Calculated properties

GGA-PBEsol run on LiTiRhSn (F-43m, No. 216) finished: K0 = 142 GPa
PET-OMAD-S (machine-learned potential) run on Nb4Al3 (I4/mmm) finished: K0 = 129 GPa
vdW-DF2 run on Hf2MnIn (P4/mmm, No. 123) finished: K0 = 94 GPa
GGA-PBEsol run on CdSn4Se5 (I4/mmm, No. 139) finished: K0 = 55 GPa
SevenNet-l3i5 (machine-learned potential) run on RbKBa2Sb2 (P-6m2, No. 187) finished: K0 = 20 GPa
SevenNet-0 (machine-learned potential) run on PtAgCu2 (Pmm2, No. 25) finished: K0 = 142 GPa
GGA-PBEsol run on SrZnO2 (P4/mmm, No. 123) finished: K0 = 109 GPa
r²SCAN run on RuCo3Al4 (P4/mmm, No. 123) finished: K0 = 202 GPa
CHGNet 0.3.0 (machine-learned potential) run on Li (I4/mmm, No. 139) (remark: doubtful) finished: K0 = 20 GPa [expt.: Li (Im-3m): bulk modulus = 11.8 GPa (298 K, isothermal)]
r²SCAN run on BaSiOSe2 (P212121, No. 19), on the lattice of SrSiOSe2 finished: K0 = 48 GPa
GGA-PBEsol run on RbAgC2 (P42/mmc, No. 131) finished: K0 = 27 GPa
GGA-PBEsol run on Nb2ZnAl3 (R-3m) finished: K0 = 153 GPa
MACE-MPA-0 (machine-learned potential) run on YInOTe2 (P4/nmm) finished: K0 = 32 GPa
PET-OMat-S (machine-learned potential) run on CuFeBi (P4/nmm) finished: K0 = 70 GPa
MACE-MPA-0 (machine-learned potential) run on Cr2NbVO8 (P2/m, No. 10) finished: K0 = 206 GPa
PET-OMat-S (machine-learned potential) run on Au5Ag (P-62m, No. 189) finished: K0 = 127 GPa